Computed values

Formula & Space group & Case & Functional & Remark & ΔE_sub [eV] \\
\hline
L12 TiRh3 & - & Ga incorporated on the Ti sublattice (Ga_Ti), site fraction 1/8 & PBEsol & - & 1.3 \\
cubic TiW2 & Fd-3m & vanadium incorporated on the Ti sublattice, site fraction 1/8 & PBEsol & - & 1.1 \\
tetragonal MgPd2Ga & P4/mmm & Cd incorporated on the Ga sublattice (Cd_Ga), site fraction 1/8 & r2SCAN & - & 0.3 \\
monoclinic Zn3Ta2O8 & C2/c & Ca incorporated on the Zn sublattice (Ca_Zn) (site 2 of 2), site fraction 1/6 & r2SCAN & - & -3.4 \\
triclinic Hf3Sb & P1 & Sn incorporated on the Sb sublattice (Sn_Sb), site fraction 1/8 & PET-OMat-S (machine-learned potential) & - & 0.5 \\
rhombohedral Mg3RuO6 & R-3 & Fe incorporated on the Ru sublattice (Fe_Ru) (site 2 of 2), site fraction 1/4 & r2SCAN & - & 0.1 \\
tetragonal ordered Ge0.125Si0.875 & P-4m2 & Co incorporated on the Si sublattice (Co_Si) (site 3 of 4), site fraction 1/28 & r2SCAN & - & 1.8 \\
cubic ordered Hf0.25Zr0.75P & Pm-3m & As incorporated on the P sublattice (As_P) (next to 2 Hf and 4 Zr), site fraction 1/16 & PET-MAD-S 1.6 (machine-learned potential) & - & 0.5 \\
rhombohedral In4Ga3P6As & R3m & Si incorporated on the P sublattice (Si_P) (site 1 of 6), site fraction 1/18 & MS1 & doubtful: it includes the strain energy of another functional's geometry & 1.5 \\
triclinic In5GaSb6 & P1 & Sn incorporated on the In sublattice (Sn_In) (site 2 of 3), site fraction 1/15 & SevenNet-0 (machine-learned potential) & - & 0.3 \\
rhombohedral Cd2HgSe3 & R3 & Ga incorporated on the Cd sublattice (Ga_Cd) (site 2 of 2), site fraction 1/8 & r2SCAN & doubtful & 0.8 \\
triclinic Ti2Sn3Se10 & P-1 & Te incorporated on the Se sublattice (Te_Se) (site 2 of 5), site fraction 1/20 & LDA & doubtful: it includes the strain energy of another functional's geometry & 0.5 \\
trigonal IrGe4 & P3121 & Cd incorporated on the Ge sublattice (Cd_Ge) (site 2 of 3), site fraction 1/24 & HSE06 & - & 1.0 \\
tetragonal TaNb2Mo5 & I4/mmm & Hf incorporated on the Nb sublattice (Hf_Nb), site fraction 1/8 & LDA & doubtful: it includes the strain energy of another functional's geometry & 0.1 \\
chalcopyrite ZnGeP2 & - & Te incorporated on the Ge sublattice (Te_Ge), site fraction 1/8 & r2SCAN & - & 3.0 \\
CdZn2Se3 & P3m1 & Ga substituting for Zn (site 1 of 2), 1 in 8 & LDA & doubtful: it includes the strain energy of another functional's geometry & 1.1 \\
In6NP4As & R3 & Si substituting for P (site 2 of 2), 1 in 8 & HSE06 & doubtful: it includes the strain energy of another functional's geometry & 2.2 \\
monoclinic H6AlO4Br & C2/c & Cl incorporated on the Br sublattice (Cl_Br), site fraction 1/4 & r2SCAN+D3(BJ) & - & -0.3 \\
orthorhombic Ba3Ge2Si2 & Immm & As incorporated on the Si sublattice (As_Si), site fraction 1/10 & PET-OMAD-S (machine-learned potential) & - & -0.5 \\
monoclinic Pb3Cd3S4Se2 & Cm & In incorporated on the Cd sublattice (In_Cd) (next to 4 S), site fraction 1/9 & PBEsol & - & 0.6 \\
cubic InTe & Fm-3m & W incorporated on the In sublattice (W_In), site fraction 1/16 & MS1 & doubtful: it includes the strain energy of another functional's geometry & 2.2 \\
monoclinic Ge11Si & C2 & In incorporated on the Si sublattice (In_Si), site fraction 1/4 & LDA & doubtful: it includes the strain energy of another functional's geometry & 0.6 \\
AsP3 & R3m & Se substituting for As, 1 in 16 & rVV10 & doubtful & 0.9 \\
Hg3Zn2Te5 & Cm & V substituting for Zn, 1 in 6 & LDA & doubtful: it includes the strain energy of another functional's geometry & 1.6 \\